[rev-vdW-DF2//r²SCAN+rVV10] Ru(0001) with 6.0×10¹⁴ cm⁻² Cl adsorbed on the terrace, etch step *RuO3 + *Cl → RuO3Cl(g) (the Ru is an adatom, and takes Cl from the terrace), periodic surface cell, 1.01 nm² in area (remark: not checked against measurements): reaction energy, final state the adsorbed product in its most stable form found = 0.40 eV
[optB88-vdW//rev-vdW-DF2] reaction Rh(EtCp)(CO)2* + O* → Rh(EtCp)(CO)* + CO2* on Rh(111) (remark: this method puts whole depositions too far uphill): ΔEr (each adsorbed species calculated separately) = 0.36 eV
[RPBE//rev-vdW-DF2] *NH2 + *O → *NH + *OH on Mo(110) (remark: not checked against measurements): ΔEr (each adsorbed species calculated separately) = 0.29 eV
[r²SCAN+rVV10] amorphous SiO2 with 4.1 OH/nm², reaction C2H3O2* + NH3 → AcOH + NH2* at a full inhibitor layer of acetic acid (bound by AcOH + OH* → C2H3O2* + H2O; 3.4 per nm²), 1.45 nm² of surface per supercell (remark: this method missed its lab check on layers' densities and losses; one patch of a glass that a learned potential made; the slab has a lower form): ΔE_rxn (separated reactants → adsorbed products) = -0.11 eV, overall reaction energy, separated reactants to separated products = 0.49 eV, byproduct desorption energy, E_des = 0.61 eV
[ωB97M-V//r²SCAN+rVV10] amorphous HfO2 with 6.7 OH/nm², reaction O-H* + Hf(NMe2)4 → O-Hf(NMe2)3* + HNMe2 (Hf(NMe2)4 = tetrakis(dimethylamido)hafnium) at a full inhibitor layer of ethanol (bound by EtOH + OH* → C2H5O* + H2O; 5.9 per nm²), less one molecule per cell,, 1.19 nm² of surface per supercell (remark: not checked against measurements; one patch of a glass that a learned potential made): ΔE_rxn (separated reactants → adsorbed products) = -0.61 eV
[HSE06-D3(BJ)//r²SCAN+rVV10] hydroxylated α-Al2O3(0001), with 15.3 bridging OH per nm², reaction O-H* + O-AlCl2* → (O)2AlCl* + HCl (later ligand exchange; following O-H* + AlCl3 → O-AlCl2* + HCl; the grafted Al is bonded to one O and two OH of the surface), 1.37 nm² cell (remark: not checked against measurements): energy change of reaction, final state = separated products = 0.89 eV, reaction energy to separated products at the most favourable site found = 0.80 eV, E_rxn, adsorbed final state, no desorption = 0.42 eV, E_des (product) = 0.46 eV
[RPBE//rev-vdW-DF2] the reaction Ir(EtCp)(CO)2* → Ir(cyclo[C(CHCH3)CHCHCHCH])(CO)2* + H* on Ir(111) (remark: this method puts whole depositions too far uphill): ΔEr (each adsorbed species calculated separately) = -0.44 eV
[RPBE//rev-vdW-DF2] formation of SiBr3* and CH3* from SiBr3CH3* on (021)-oriented C49-TiSi2 with silicon termination (axis convention a < c < b) (remark: not checked against measurements): ΔEr (each adsorbed species calculated separately) = -0.20 eV
[rev-vdW-DF2//r²SCAN+rVV10] otherwise bare GaN(10-10), reaction CH3* + H* → CH2* + H2(g) (elimination from an adsorbed fragment; the group's H leaves with the other site's H) at two bonded surface atoms (Ga-CH3 and N-H), slab model with a 1.32 nm² lateral cell (remark: not checked against measurements; other bonds change too): energy change of reaction, final state = separated products = 2.40 eV, E_rxn, adsorbed final state, no desorption = 2.35 eV, E_des (product) = 0.06 eV
[r²SCAN+rVV10] Si0.5Ge0.5(100)-(2×1) with its dimer atoms each bearing one Cl, etch step (*Si)SiCl3 → *SiCl + SiCl2(g) (SiCl2 leaving; once the site has reacted with 2 HCl), periodic surface cell, 1.22 nm² in area (remark: not checked against measurements; includes the strain of a crowded layer; one random arrangement of the alloy): energy of reaction to the adsorbed products, desorption energy not included = 1.13 eV
[HSE06-D3(BJ)//r²SCAN+rVV10] hydroxylated monoclinic ZrO2(-111), with 4.5 bridging OH per nm², reaction C6H11O* + H2 → C6H12O + H* at a full inhibitor layer of 3-hexyne (bound by hexyne + H* → C6H11*; 3.0 per nm²), 1.33 nm² cell (remark: r2SCAN+rVV10 missed its lab check on layers' densities and losses): ΔE_rxn (separated reactants → adsorbed products) = 1.00 eV, overall reaction energy, separated reactants to separated products = 2.02 eV, byproduct desorption energy, E_des = 1.02 eV
[r²SCAN+rVV10//rev-vdW-DF2] reaction Ta(N(CH3)2)5* → Ta(CH3NCH2)(N(CH3)2)4* + H* on N-terminated ε-TaN(10-11) (remark: this method puts whole depositions too far uphill): ΔEr (each adsorbed species calculated separately) = -1.44 eV
[rev-vdW-DF2//r²SCAN+rVV10] amorphous Ta2O5 with 4.7 OH per nm², reaction O-H* + Ru(PhEt)(Et-chd) → O-Ru(PhEt)(Et-chd·H)* (Ru(PhEt)(Et-chd) = (1-ethyl-1,4-cyclohexadiene)(ethylbenzene)ruthenium), 1.27 nm² cell (remark: not checked against measurements; a structure isn't fully relaxed; one patch of a glass that a learned potential made; the path runs on past a lower product; the slab has a lower form): ΔE_rxn (separated reactants → adsorbed products) = -0.71 eV
[RPBE//r²SCAN+rVV10] Au(111) with 0.9×10¹⁴ cm⁻² F adsorbed on the terrace, etch step *AuF2 + *F → AuF3(g) (the Au is an adatom, and takes F from the terrace), periodic surface cell, 1.16 nm² in area (remark: not checked against measurements): ΔE_rxn including desorption of the products = 1.93 eV, energy of reaction to the adsorbed products, desorption energy not included = 0.36 eV, reaction energy of the product desorption step = 1.57 eV
[rev-vdW-DF2//r²SCAN+rVV10] hydroxylated wurtzite ZnO(0001), OH_br density = 5.6 nm⁻² (br = bridging), reaction O-ZnEt* → O-ZnH* + CH2=CH2 (β-hydride elimination; following O-H* + ZnEt2 → O-ZnEt* + C2H6; the grafted Zn is bonded to one O and one OH of the surface), slab model with a 1.08 nm² lateral cell (remark: not checked against measurements; the polar slab has an unscreened field): energy change of reaction, final state = separated products = 1.39 eV, reaction energy to separated products at the most favourable site found = 1.13 eV, E_rxn, adsorbed final state, no desorption = 1.06 eV, E_des (product) = 0.33 eV
[r²SCAN+rVV10//rev-vdW-DF2] CH3C(O)CHC(C)O* → CH3C(O)CHCC* + O* on the Si-terminated CoSi2(111) surface (remark: not checked against measurements; the surface itself rearranges): ΔEr (each adsorbed species calculated separately) = 0.30 eV
[rev-vdW-DF2//r²SCAN+rVV10] TiN(111) capped by 1 ML O in the next-layer N positions, with one in three O bearing H, reaction O-H* + CoCp2 → O-Co(C5H5)* + CpH (CoCp2 = bis(cyclopentadienyl)cobalt), 0.93 nm² of surface per supercell (remark: not checked against measurements): overall reaction energy, separated reactants to separated products = 0.26 eV, ΔE, separated reactants → separated products, annealed surface = 0.57 eV
[ωB97M-V//r²SCAN+rVV10] (110)-oriented silicon terminated with one hydrogen per topmost surface atom, reaction Si-H* + SiHCl3 → Si-SiCl3* + H2, 1.25 nm² of surface per supercell (remark: not checked against measurements): ΔE_rxn (separated reactants → adsorbed products) = -0.06 eV, overall reaction energy, separated reactants to separated products = 0.01 eV, byproduct desorption energy, E_des = 0.06 eV
[r²SCAN on r²SCAN+rVV10 geometries] hydrogenated amorphous SiCN with 39 atomic percent hydrogen (simulated as Si36N22C28H54), reaction Si-CH3 + H2 → Si-H + CH4 of one molecule with one Si-CH3 bond, lowest obtained in a survey of bonds of the same type (remark: the same calculation in r2SCAN+rVV10 missed its lab check on reaction energies; the glass is a bond-switching model): final-state energy relative to the free reactant molecule and pristine glass (by-product in the gas phase, negative if exoergic) = -0.83 eV
[r²SCAN+rVV10//rev-vdW-DF2] reaction Al(CH3CH(CH2)CH3)2* → Al(CH3CH(CH2)CH3)* + CH3CH(CH2)CH3* on Al-terminated γ-TiAl(110) (remark: this method puts whole depositions too far uphill; the slab's lower magnetic state isn't used): ΔEr (each adsorbed species calculated separately) = -0.05 eV
[RPBE//rev-vdW-DF2] the reaction cyclo[C(CH2CH3)CH2CH2CH2CH2]* → cyclo[C(CH2CH3)CH2CH2CH2CH]* + H* on Ni-terminated δ-Ni2Si(100) (axes b < a < c) (remark: not checked against measurements): ΔEr (each adsorbed species calculated separately) = -0.41 eV
[optB88-vdW//rev-vdW-DF2] bond scission in SiBr2Cl* yielding SiBr2* + Cl* on Si-terminated TiSi(210) (axes chosen so that b < c < a) (remark: not checked against measurements): ΔEr (each adsorbed species calculated separately) = -0.19 eV
[r²SCAN+rVV10] amorphous WO3 with 4.1 OH per nm² (a model of tungsten's native oxide), reaction Ru(dmpd)2 → C14H21Ru* + H* (by C-H scission; Ru(dmpd)2 = bis(2,4-dimethylpentadienyl)ruthenium), 1.46 nm² cell (remark: not checked against measurements; one patch of a glass that a learned potential made): energy of the adsorbed products relative to the separated reactants, with surface annealing = 0.45 eV
[rev-vdW-DF2] elementary step MoI4(ads) + Si(ads) → MoI3(ads) + SiI(ads) on the Si-terminated (110) surface of Mo5Si3 (remark: this method puts whole depositions too far uphill): ΔEr (each adsorbed species calculated separately) = -1.96 eV